DFT results

1. a-InGaZnO4 at a low density of 4.75 g/cm³, O atom (bonded to 2 In and 1 Zn; 2.90 Å from the defect) at an O vacancy holding one H (charge +1; as H on metal; the missing O was bonded to 2 In, 1 Ga and 1 Zn; nearest metals Zn at 2.1 Å, Ga at 2.2 Å, In at 2.6 Å, In at 2.7 Å and Ga at 3.3 Å): LAK on r2SCAN geometries (remark: such values missed their lab check; a learned potential made the glass; the sign means little, as η is near 1) ¹⁷O quadrupole coupling constant (C_Q) 4.97 MHz
2. amorphous phase of In-Ga-Zn-O with 1:3:2 cation stoichiometry, O atom (bonded to 1 Ga and 2 Zn; 3.91 Å from the defect) at interstitial H (charge +1; as a hydroxyl; nearest metals Ga at 2.3 Å, Zn at 2.4 Å, Zn at 2.7 Å, Zn at 2.7 Å and Ga at 3.2 Å): HSE06 on r2SCAN geometries (remark: such values missed their lab check; a learned potential made the glass) ¹⁷O quadrupole coupling constant (C_Q) 6.15 MHz
3. amorphous phase of In-Ga-Zn-O with 1:1:2 cation stoichiometry, O atom (bonded to 2 In and 2 Zn at 2.03 to 2.21 Å), defect-free, quenched sample 1: r2SCAN with semicore states (remark: such values missed their lab check; a learned potential made the glass) ¹⁷O quadrupole coupling constant (C_Q) 4.47 MHz
4. amorphous phase of In-Ga-Zn-O with 3:1:1 cation stoichiometry, O atom (bonded to 4 In; 3.91 Å from the defect) at interstitial H (charge +1; as a hydroxyl; nearest metals In at 2.4 Å, In at 2.5 Å, In at 2.6 Å, Ga at 3.1 Å and In at 3.1 Å): HSE06 on r2SCAN geometries (remark: such values missed their lab check; a learned potential made the glass) ¹⁷O quadrupole coupling constant (C_Q) 1.34 MHz
5. amorphous In-Ga-Zn oxide (In:Ga:Zn = 3:1:2), O atom (bonded to 3 In and 1 Zn at 2.06 to 2.30 Å), defect-free, quenched sample 3: LAK on r2SCAN geometries (remark: such values missed their lab check; a learned potential made the glass; the sign means little, as η is near 1) ¹⁷O quadrupole coupling constant (C_Q) 2.61 MHz
6. amorphous phase of In-Ga-Zn-O with 2:3:1 cation stoichiometry, O atom (bonded to 1 In, 1 Ga and 1 Zn; 3.51 Å from the defect) at an O vacancy (charge +2; the missing O was bonded to 2 In, 1 Ga and 1 Zn; nearest metals Ga at 1.7 Å, Zn at 2.1 Å, In at 2.4 Å, In at 2.5 Å and In at 3.5 Å): LAK on r2SCAN geometries (remark: such values missed their lab check; a learned potential made the glass; includes a lasting rearrangement of the glass) ¹⁷O quadrupole coupling constant (C_Q) 4.46 MHz
7. amorphous phase of In-Ga-Zn-O with 4:2:3 cation stoichiometry, O atom (bonded to 1 In and 2 Zn at 1.87 to 2.03 Å), defect-free, quenched sample 3: HSE06 on r2SCAN geometries (remark: such values missed their lab check; a learned potential made the glass; the sign means little, as η is near 1) ¹⁷O quadrupole coupling constant (C_Q) 5.64 MHz
8. amorphous Ga2O3, O atom (bonded to 3 Ga at 1.82 to 2.28 Å), defect-free, quenched sample 3: HSE06 on r2SCAN geometries (remark: such values missed their lab check; a learned potential made the glass) ¹⁷O quadrupole coupling constant (C_Q) 5.11 MHz